Simulation summary

O vacancy at the 180° domain wall on (010) in polar orthorhombic (Pca2₁) Hf0.5Zr0.5O2, with the tetragonal pattern reversed and the polar layers in register, which is locally Pbca, cations ordered in planes that alternate along c, at +1% biaxial strain across the polar axis, charge 0, defect at (0.25, 0.75, 0.25) of the non-polar parent's cell, 3-fold O site, one defect per 53 Å² of wall, wall moving with oxygen crossing the cation plane; HSE06 on r2SCAN+rVV10 geometries (remark: not checked against measurements); barrier for the wall to step through the defect (easier direction): 0.837 eV; barrier for the wall to step through the defect (harder direction): 0.883 eV; highest overall climb for the wall to pass the defect (easier direction): 0.928 eV; highest overall climb for the wall to pass the defect (harder direction): 0.937 eV; barrier for the same area of wall without the defect: 0.897 eV
Zr dopant on the Hf site at the 180° (010) domain wall in orthorhombic Pca2_1 HfO2, with the tetragonal pattern kept and the polar layers in register, at +1% biaxial strain across the polar axis, charge 0, defect at (0, 0, 0) of the non-polar parent's cell, one defect per 53 Å² of wall, wall moving with oxygen staying in its cation tetrahedron; PBEsol on r2SCAN+rVV10 geometries (remark: not checked against measurements); barrier for the wall to step through the defect (easier direction): 0.244 eV; barrier for the wall to step through the defect (harder direction): 0.267 eV; highest overall climb for the wall to pass the defect (easier direction): 0.310 eV; highest overall climb for the wall to pass the defect (harder direction): 0.311 eV; barrier for the same area of wall without the defect: 0.288 eV
O replacing N at the 180° (10-10) DW in wurtzite-phase AlN, zigzag IDB* wall, defect charge q = +1, A_wall = 185 Å² per defect, flat-wall switching path; LDA on r2SCAN+rVV10 geometries (remark: not checked against measurements; uncorrected for its images' field, which can attract the wall); barrier for the wall to step through the defect (easier direction): 5.325 eV; barrier for the wall to step through the defect (harder direction): 5.528 eV; highest overall climb for the wall to pass the defect (easier direction): 5.924 eV; highest overall climb for the wall to pass the defect (harder direction): 5.924 eV